- Ga on Zr's site in amorphous ZrB2, mean over sites: RPBE on r2SCAN geometries (remark: not checked against measurements; a learned potential made the glass; only 2 sites gave a value; sites were chosen for an easy hop of the host's atom) hopping barrier to a neighbouring vacant Zr site 0.33 eV
- tetragonal TiAlN2 (space group I4_1/amd), substitutional Cd on the Al site, atomically ordered alloy: RPBE on r2SCAN geometries (remark: not checked against measurements) Cd impurity formation energy, referenced to bulk Cd and bulk Al 4.58 eV
- Al(N(CH3)2)3 adsorbed on a (100)-oriented, aluminum-terminated NiAl substrate: rev-vdW-DF2 shortest bond between an Al atom of the adsorbate and an Al atom of the surface 2.53 Å, d_min(N–Al), adsorbate N to surface Al 2.02 Å, longest intra-adsorbate Al-N bond length 2.03 Å, longest intra-adsorbate C-N bond length 1.49 Å
- monoclinic ZrO2 (space group P2_1/c), substitutional As on the O site, O_3c site, defect charge +5, As relaxed to an interstitial-like position next to the vacated site, n_def = 1×10²⁰ cm⁻³, without scattering by free carriers: PBEsol (partly with r2SCAN force constants) + T-matrix and Boltzmann transport (remark: the same calculation in r2SCAN missed its lab check on dopants that give free carriers; the host's anharmonic force constants fit less well than usual) average inverse relaxation time for phonon-defect scattering at 1.5 THz (mass term only) 0.39 ns⁻¹, average inverse relaxation time for phonon-defect scattering at 2 THz (mass term only) 2.4 ns⁻¹, average inverse relaxation time for phonon-defect scattering at 3 THz (mass term only) 39 ns⁻¹, average inverse relaxation time for phonon-defect scattering at 4 THz (mass term only) 33 ns⁻¹, average inverse relaxation time for phonon-defect scattering at 6 THz (mass term only) 40 ns⁻¹, average inverse relaxation time for phonon-defect scattering at 8 THz (mass term only) 27 ns⁻¹
- a-InGaZnO (In:Ga:Zn = 2:3:1), O atom (bonded to 2 In and 1 Ga; to 2 In, 1 Ga and 1 Zn without the defect; 2.85 Å from the defect) at an O vacancy (charge 0; the missing O was bonded to 2 In, 1 Ga and 1 Zn; nearest metals Zn at 1.4 Å, In at 1.8 Å, In at 2.3 Å, Ga at 2.7 Å and Ga at 3.8 Å): HSE06 on r2SCAN geometries (remark: such values missed their lab check; a learned potential made the glass) NQCC C_Q for ¹⁷O 4.83 MHz
- Ge–Ge oxidation by H2O2(aq) in the GeH2(GeH3)-GeH3 cluster model of Ge, 1 additional explicit water molecule(s), etchant 1 mol/L, single-step oxidation: ωB97M-V/C-PCM//B3LYP-D4 (remark: this method missed its lab check; ωB97M-V's barriers for Ge and SiGe are far above those from measured etch rates) effective activation Gibbs energy at 25 °C (maximum rise above the lowest preceding minimum, reactants included) 185.8 kJ/mol, base-10 logarithm of the per-bond Eyring rate in s⁻¹ at 25 °C and an etchant concentration of 1 mol L⁻¹ -19.8
- amorphous oxide of Ga and Zn in the atomic ratio 5:1, O atom (bonded to 2 Ga and 1 Zn at 1.84 to 2.03 Å), defect-free quenched configuration #7: LAK on r2SCAN geometries (remark: such values missed their lab check; a learned potential made the glass) NQCC C_Q for ¹⁷O -5.22 MHz
- monoclinic HfO2 (space group P2_1/c), substitutional Ba on the Hf site adjacent to H at an interstitial site, charge 0, spin 1/2, about C1 symmetry, nucleus: O with 3 Hf at 2.05 to 2.12 Å, 2.65 Å from the atom with the most spin: HSE06 (remark: this charge is never the stable one) principal component of A(¹⁷O) with the smallest absolute value -2.22 MHz, ¹⁷O principal hyperfine coupling constant (middle by magnitude) -2.36 MHz, ¹⁷O HFC principal value A_ii (greatest in magnitude) -15.2 MHz, core spin-polarisation contribution to A_iso(¹⁷O) 3.40 MHz
- the reaction Ti(cyclo[CCHCHCHCH])Cl3* → TiCl3* + cyclo[CCHCHCHCH]* on Si-terminated C49-TiSi2(021) (axes a < c < b): harmonic transition-state theory on r2SCAN+rVV10//rev-vdW-DF2 (remark: the same calculation in rev-vdW-DF2 missed its lab check on barriers; the saddle has no imaginary mode on a rigid slab; a much lower path may exist; DFT didn't follow the whole path) log₁₀ of the forward rate constant k_f (s⁻¹) at 200 °C -0.3, log₁₀ of the forward rate constant k_f (s⁻¹) at 300 °C 2.0, log₁₀ of the forward rate constant k_f (s⁻¹) at 400 °C 3.7
- α-Al2O3, substitutional Ca on the Al site adjacent to substitutional Zr on the Al site, lowest formation energy configuration for each q: r2SCAN (remark: the supercell may bias an open shell's anisotropy; not checked against measurements) minimum principal component of the elastic dipole tensor, charge state -1, Fermi level at the valence band maximum (positive for expansion) 23.8 eV, P_2 (principal elastic dipole components ordered P_1 ≤ P_2 ≤ P_3, positive = expansive), q = -1, E_F = E_VBM 49.2 eV, largest principal value of the elastic dipole tensor in charge state -1 with the Fermi level at the VBM (positive for lattice expansion) 49.2 eV
- LaF3(0001), reaction La(CF3COO)* + F* + CF3COOH(g) → La(CF3COO)2* + HF(g) at a top La atom (originally bonded to 9 F), 1.33 nm² cell: ωB97M-V//r2SCAN+rVV10 (remark: not checked against measurements) reaction energy ΔE for taking up the ligand -0.45 eV
- α-cristobalite SiO2(101) with 4.9 single silanols per nm², band of the O-H stretch of OH bonded to Si and Zr (one mode per cell) at the reacting site before the step Zr-O-H* + HfCl4 → Zr-O-HfCl3* + HCl (earlier: ZrCl4 binds at O-H and loses Cl as HCl, then H2O replaces the grafted group's Cl with OH, releasing HCl (three times)), 1.6 nm² cell: r2SCAN+rVV10 (remark: not checked against measurements) IR intensity per cell from the dynamic dipole normal to the surface 13 km/mol
- IrO2 (space group P42/mnm), dissolved Mg, rich limits set by the pure elements or spontaneous vacancies, ignoring other compounds: optB86b-vdW on r2SCAN geometries (remark: not checked against measurements; this route is in doubt) equilibrium E_a for interstitial diffusion from the ground-state site, Ir-rich 3.69 eV, equilibrium E_a for interstitial diffusion from the ground-state site, O-rich 6.52 eV
- glassy Ga2O3, Ga atom (neighbours O at 1.85, 1.87, 1.87 and 1.90 Å; nearest metal Ga at 2.97 Å; 2.41 Å from the defect) at interstitial H (charge +1; as a hydroxyl; nearest metals Ga at 2.4 Å, Ga at 2.7 Å, Ga at 3.1 Å, Ga at 3.3 Å and Ga at 3.3 Å): r2SCAN ΔSCF (remark: not checked against measurements; a learned potential made the glass; without the cell's charged background, about 0.2 eV higher per unit of positive charge) Ga 2p chemical shift in binding energy, referenced to the average of all Ga sites in the defect-free film 0.70 eV
- a P vacancy near the interface of pseudomorphic In0.5Ga0.5As on InP(001), 5.2 Å into the InP from interface 1, at a site bonded to 4 In: TASK (remark: one site in one model; a metastable level in HSE06; the same calculation in HSE06 missed its lab check) ε(+1/0) − E_VBM, In0.5Ga0.5As 0.54 eV, ε(0/-1) − E_VBM, In0.5Ga0.5As 0.36 eV
- tetragonal InAlP2 (space group P-4m2), substitutional C on the P site, optimal growth conditions for doping, C at 0 eV and P at -0.76 eV on a chemical-potential scale where the pure elements are 0: r2SCAN with HSE06 band edges + a hydrogenic model with r2SCAN's band mass (remark: not checked against measurements) E_form at the VBM (q = 0) 2.78 eV